DFT results

DFT-PBE run on KZnSb (space group P63/mmc) finished: mass density = 3.87 g/cm³, ΔE vs. competing phases = -93 meV atom⁻¹, cohesion energy = 1.97 eV atom⁻¹
r2SCAN+rVV10 run on TaCu2LiTe4 (space group I-42m, #121) finished: computed offset of the lowest direct gap above the band gap E_g in a free-standing single layer = 0.04 eV, monolayer ionization potential = 4.99 eV, vacuum level difference across the freestanding monolayer = 0.00 eV, computed bulk-to-monolayer band-gap widening = 0.04 eV, isolated-layer net areal moment density m/A = 0 μB per nm²
DFT-PBE run on inverse spinel nickel manganite (space group Imma, #74) finished: largest site-resolved magnetic moment = 3.47 μ_B, saturation magnetisation μ_0M_s = 0.00 T, magnitude of the spin polarization at the Fermi level = 100 %, E(lowest non-FM order) − E(FM) = -143 meV per magnetic atom [expt.: NiMn2O4 (Fd-3m): saturation moment per atom = 0.0943 μB (cation distribution parameter y = 0.80)]
r2SCAN+rVV10 run on Bi8Mg11 (space group P-3m1, #164) finished: bulk modulus K = 35 GPa